Q: What does r2SCAN meta-GGA give for an In atom (bonded to 6 O; 2.54 Å from the defect) at interstitial H (charge -1; as a hydroxyl; nearest metals Zn at 2.4 Å, In at 2.4 Å, Zn at 2.4 Å, In at 2.5 Å and Zn at 2.9 Å) in amorphous phase of In-Ga-Zn-O with 5:1:6 cation stoichiometry (remark: not checked against measurements; a learned potential made the glass; the structure isn't a minimum in HSE06; it may ionize in a larger cell; metals trap two of the electrons, and in HSE06 such forms are almost never as stable as charge +1; without the cell's charged background, about 0.2 eV higher per unit of positive charge; with the core hole its sign may differ)?
A: The In 1s binding energy shift in the initial-state approximation, relative to the In mean in the pristine film is -0.06 eV and the defect-induced initial-state shift in the In 1s binding energy of the same atom is 0.21 eV.

Q: What does r2SCAN meta-GGA give for an In atom (bonded to 6 O; 2.81 Å from the defect) at interstitial H (charge +1; as a hydroxyl; nearest metals In at 2.8 Å, In at 2.9 Å, In at 2.9 Å, In at 3.0 Å and In at 3.0 Å) in amorphous phase of In-Ga-Zn-O with 10:1:1 cation stoichiometry (remark: not checked against measurements; a learned potential made the glass; includes a lasting rearrangement of the glass; without the cell's charged background, about 0.2 eV higher per unit of positive charge; with the core hole its sign may differ)?
A: The In 1s binding energy shift in the initial-state approximation, relative to the In mean in the pristine film is -0.02 eV and the defect-induced initial-state shift in the In 1s binding energy of the same atom is 0.07 eV.

Q: What does r2SCAN meta-GGA give for an In atom (bonded to 6 O; to 7 O without the defect; 2.64 Å from the defect) at an O vacancy holding one H (charge +1; as H on metal; the missing O was bonded to 4 In; nearest metals In at 2.0 Å, In at 2.2 Å, In at 2.3 Å, In at 2.6 Å and In at 3.6 Å) in amorphous In-Ga oxide (In:Ga = 2:1) (remark: not checked against measurements; a learned potential made the glass; without the cell's charged background, about 0.2 eV higher per unit of positive charge; with the core hole its sign may differ)?
A: The In 1s binding energy shift in the initial-state approximation, relative to the In mean in the pristine film is 0.21 eV and the defect-induced initial-state shift in the In 1s binding energy of the same atom is 0.00 eV.